Calculated properties

ωB97M-V/SMD//B3LYP-D4 predicts that TS2 (GaCl2(H2O)-AsH2 + HCl, Ga–As cleavage, GaAs cluster model, aq.) (3 further explicit waters, etchant at 1 mol/L, its parts already together, a path on which the metal first binds the new group; at this point: H transfer) has a Ga-As Wiberg bond order (bond to the leaving group) of 0.82, an intrinsic atomic orbital charge on the central Ga of 0.67 e and an intrinsic atomic orbital charge on the leaving As of 0.20 e.

r2SCAN on r2SCAN+rVV10 geometries predicts that one N2 molecule in SiO2 glass with six Si atoms per OH group (represented by Si36O75H6) (at one cell's bottleneck, in a ring of 10 Si and 10 O atoms, centred 2.31 Å from the nearest atom of the undisturbed glass, closest contact N to O 2.62 Å) (remark: not checked against measurements; the glass is a bond-switching model; the top is approximate, as no saddle converged) has a barrier to permeation (highest point of the easiest path through the glass, relative to the free gas) of 0.62 eV and a barrier to diffusion (highest point of the easiest path through the glass, relative to the lowest site) of 0.71 eV.

r²SCAN gives an In atom (with a share of the trapped electrons; neighbours O at 2.10, 2.21, 2.27, 2.30 and 2.36 Å; nearest metal In at 2.75 Å; 2.64 Å from the defect) at interstitial H (charge -1; as a hydroxyl; nearest metals Zn at 2.6 Å, In at 2.6 Å, Zn at 3.0 Å, In at 3.0 Å and In at 3.2 Å) in amorphous mixed oxide of indium, gallium and zinc in the atomic proportions 5:1:3 (remark: a learned potential made the glass; it may ionize in a larger cell; metals trap two of the electrons, and in HSE06 such forms are almost never as stable as charge +1; includes a lasting rearrangement of the glass) a gain of s electrons in the atom's sphere (relative to the same atom without the defect) of 0.05.

RPBE//rev-vdW-DF2 gives the reaction Ru(C6H6)* → Ru(cyclo[CCHCHCHCHCH])* + H* on Ru(10-15) (remark: the barrier may be too low, as DFT didn't follow the whole path) an activation barrier from the adsorbed reactant of 1.18 eV.

transition-state theory on HSE06-D3(BJ)//r2SCAN+rVV10 gives the etch step (*O)3SiBr + H2O(g) → (*O)3Si(OH) + HBr(g) (H2O replacing Br) on hydroxylated (101) face of α-cristobalite (SiO2) bearing 4.9 Q³ silanols per nm² (1.63 nm² cell) (remark: r2SCAN+rVV10 missed its lab check on barriers; a higher saddle may lie on the way) a log10 of the rate of crossing the barrier in s⁻¹ (from the gas at 1 Torr, per free site, 25 °C) of -7.5, a log10 of the rate of crossing the barrier in s⁻¹ (from the gas at 1 Torr, per free site, 250 °C) of -3.8, a log10 of the rate of crossing the barrier in s⁻¹ (from the gas at 1 Torr, per free site, 600 °C) of -1.7, a log10 of the rate constant of crossing the barrier in s⁻¹ (from the adsorbed state, 25 °C) of -6.3, a log10 of the rate constant of crossing the barrier in s⁻¹ (from the adsorbed state, 250 °C) of 1.2 and a log10 of the rate constant of crossing the barrier in s⁻¹ (from the adsorbed state, 600 °C) of 5.1.

LAK on r2SCAN geometries gives an O atom (bonded to 3 In and 1 Zn; 2.83 Å from the defect) at an O vacancy (charge 0; the missing O was bonded to 2 In and 2 Zn; nearest metals Zn at 1.8 Å, In at 1.9 Å, Zn at 2.2 Å, In at 2.5 Å and In at 2.9 Å) in amorphous mixed oxide of indium, gallium and zinc in the atomic proportions 2:1:2 (remark: such values missed their lab check; a learned potential made the glass; it may ionize in a larger cell) a quadrupole coupling C_Q of ¹⁷O of -1.54 MHz.

r2SCAN+rVV10 gives wurtzite AlN with B on 25% of the cation sites (stress-free, one quasi-random Al36B12N48 cell, uniform polarization reversal through the layered hexagonal structure) a spontaneous polarization (half the charge switched along c) of 145.0 μC/cm², a mean travel of the anions relative to the cations of 1.121 Å and an effective charge of an anion over its travel of -2.97 e.

PBEsol on r2SCAN geometries predicts that Ru_Ta substitutional defect in amorphous Ta39Al14N47 (mean over sites) (remark: not checked against measurements; a learned potential made the glass; some hops don't start from their lowest state; sites were chosen for an easy hop of the host's atom) has a binding energy to a neighbouring Ta vacancy (positive if they attract) of -0.48 eV, a barrier to hop into a neighbouring Ta vacancy of 1.14 eV and an activation energy of the vacancy hop relative to Ta's own (barrier difference less binding) of 0.07 eV.